Calculated properties

Ra₄Ba (I4/m, #87) by anisotropic Eliashberg theory in r2SCAN => superconducting transition temperature from anisotropic Eliashberg theory with the r2SCAN functional 0.0 K
NaLaCu₂Sb₂ (P-6m2, #187) by anisotropic Eliashberg theory in r2SCAN => superconducting transition temperature from anisotropic Eliashberg theory with the r2SCAN functional 0.0 K
SrAgAu4 (F-43m) by anisotropic Eliashberg theory in r2SCAN => superconducting transition temperature from anisotropic Eliashberg theory with the r2SCAN functional 0.1 K
LaRu₂CP (Cmcm, #63) by anisotropic Eliashberg theory in r2SCAN => superconducting transition temperature from anisotropic Eliashberg theory with the r2SCAN functional 0.0 K